[revTPSS] Cu2GaS4V (I-4) (remark: doubtful: it includes the strain energy of another functional's geometry): formation energy = -0.48 eV per atom
[PET-MAD-S 1.6+D3(BJ) (machine-learned potential)] Be5Hg3S7Se (P3m1), ε_biax = +2.4% in the (10-10) plane: average volume per atom = 18.8 Å³/atom
[hybrid DFT (HSE06)] IrTaTi2 (P42/mmc) (remark: doubtful: it includes the strain energy of another functional's geometry): formation energy = -0.64 eV per atom
[r²SCAN+D4] CH3F2NOS (P-1): average volume per atom = 11.2 Å³/atom
[hybrid DFT (HSE06)] MnNa2O4Rb (I-4): formation energy = -1.51 eV per atom
[DFT (PBEsol)] Al2As3In (Imm2) (remark: without LO-TO splitting): ω_max(Γ) = 351 cm^-1
[DFT (r2SCAN)] Sn3Ge4S3Se4 (R3m) (remark: doubtful: it includes the strain energy of another functional's geometry): formation energy = -0.23 eV per atom
[DFT-LDA] MgCu2F6 (P-31m): net spin moment = 0.22 μB/atom
[LDA (VWN)] Al2Ni (C2/m), ε_biax = +1.5% in the (100) plane: mean density of states in a window of roughly ±0.2 eV centred on E_F = 0.412 states/eV per atom
[DFT-LDA] F6InTl (R-3): average volume per atom = 13.4 Å³/atom
[DFT (r2SCAN)] BiCsNaTl (R3m): theoretical direct band gap = 0.941 eV
[MACE-MPA-0 (machine-learned potential)] NiO3Se (Pnma), ε_biax = -4.5% in the (001) plane (remark: not the ground state): average volume per atom = 10.9 Å³/atom
[BEEF-vdW] AgIn5La (P4/mmm): average volume per atom = 27.4 Å³/atom
[vdW-DF-cx] RuTa7 (I4/mmm): mean density of states in a window of roughly ±0.2 eV centred on E_F = 0.845 states/eV per atom
[PET-OMat-S (machine-learned potential)] Cu4In3Sn3 (P3m1): c44 = 26.62 GPa, ν_H = 0.355, longitudinal sound velocity v_l (polycrystalline) = 3.506 km s⁻¹, isotropic aggregate V_S = 1.661 km s⁻¹, Debye temperature from elastic constants = 201.9 K
[DFT (PBEsol)] CuNi2Sn4 (R-3m), ε_biax = -1% in the (0001) plane: average volume per atom = 18.2 Å³/atom
[rSCAN] BiOI, sheet, +1.5% biaxial strain in its plane: conduction band minimum below the vacuum level = 5.01 eV
[hybrid DFT (HSE06)] Ge6Ir6U (P6/mmm) (remark: not the ground state): formation energy = -0.46 eV per atom
[hybrid DFT (HSE06)] CaGaAsO (P63mc), +1.5% shear strain between [0001] and [1-100] (remark: doubtful): electron band mass = 0.28 m₀
[r²SCAN+D3(BJ)] Al4CI6O (R3m): formation energy = -0.58 eV per atom
[rVV10] C24H10F24N10Rh2 (P-1): formation energy = -0.75 eV per atom
[TPSS] Al3BiGaP3 (R3m): formation energy = -0.32 eV per atom
[DFT (PBEsol)] Al2RhV5 (P-4m2): R(589 nm) = 61.17 %, index of refraction at 589 nm = 3.371, optical extinction coefficient at a wavelength of 589 nm = 3.952, index of refraction at 193 nm = 1.214, optical extinction coefficient at a wavelength of 193 nm = 2.058
[rVV10] C12H14MnN4O14 (P-1), 0.5 GPa: max. atomic spin moment m_s = 3.595 Bohr magnetons